Calculated properties

When Ba3Lu2O6 in I4/mmm is calculated with MACE-MPA-0 (machine-learned potential), the Hill shear modulus is 31.03 GPa, the aggregate Young's modulus Y (VRH) is 83.10 GPa, the stiffness matrix element C11 is 125.6 GPa, the stiffness matrix element C12 is 105.5 GPa, the stiffness matrix element C13 is 50.10 GPa and the stiffness matrix element C33 is 123.7 GPa.
When LiNaRb4B2P4 in Cm (in the K4NaLiB2P4 lattice) is calculated with GW (G0W0@HSE06), the computed minimum direct energy gap is 3.302 eV and the optical transition energy (median) is 6.513 eV.
We ran MACE-MPA-0 (machine-learned potential) on Ir2Ti3Hf3 in R32 (remark: doubtful: it relaxed to a cell whose proportions differ from the given one's by over 8%; without LO-TO splitting) and found that its highest Γ-point phonon frequency is 227 cm-1.
When TlLi2Cl5 in I4mm is calculated with PBEsol, the wavenumber of the lowest-lying optical phonon at the Brillouin zone centre (negative if imaginary) is -32.60 cm-1, the E_onset (α = 10 μm⁻¹) is 2.970 eV, the optical reflectance for 589 nm light is 8.651 %, the real refractive index (589 nm) is 1.833, the extinction coefficient at 589 nm is 0.001 and the real refractive index (193 nm) is 1.833.